First-principles data

Calculations on the third transition state in the aqueous cleavage of the Ge-O bond of Ge(OH)F2-OSiH3 (a cluster model of SiGe's oxide) by H3PO4 (3 further explicit waters, etchant at 1 mol/L, associative path; at this point: H transfer) with B3LYP-D4/C-PCM yield a Ge–O distance to the leaving group of 1.938 Å and an abs(ν_imag) of 357 cm^-1.
With ωB97X-D3(BJ), we obtain for the protonolysis reaction GeCl3OCH3(g) + CH3OH(g) → GeCl2(OCH3)2(g) + HCl(g) a Ge-O bond length in the first product (bond formed by the reaction) of 1.74 Å, a Mayer bond order (MBO) of the newly formed Ge–O bond in the first product of 1.13, a net atomic charge of Ge in the first product by Hirshfeld partitioning of 0.54 e, a length of the new hydrogen–chlorine bond in the second reaction product of 1.28 Å and a Mayer bond order of the second product's new hydrogen–chlorine bond of 0.99.
Calculations on the first intermediate in the aqueous cleavage of the Ge-O bond of GeF3-OSi(OH)3 (a cluster model of a silicate of Ge) by HF with H3O⁺ (3 further explicit waters, etchant at 1 mol/L, its parts already together, associative path; at this point: adduct) with B3LYP-D4/C-PCM yield a Ge–O distance to the leaving group of 1.772 Å.
With B3LYP-D4/C-PCM, we obtain for the second transition state in the aqueous cleavage of the Ge-O bond of Ge(OH)3-OSiH3 (a cluster model of SiGe's oxide) by OH⁻ (6 further explicit waters, etchant at 1 mol/L, associative path; at this point: H transfer) a Ge–O distance to the leaving group of 1.844 Å and an abs(ν_imag) of 155 cm^-1.
Calculations on the fourth transition state (TS4) of water attack on the Ge-O bond of the GeO2 model cluster Ge(OH)3-OGe(OH)3 in aqueous solution (6 further explicit waters, in pure water, associative path; at this point: Ge-O breaks) with B3LYP-D4/C-PCM yield a Ge–O distance to the leaving group of 2.355 Å and an abs(ν_imag) of 55 cm^-1.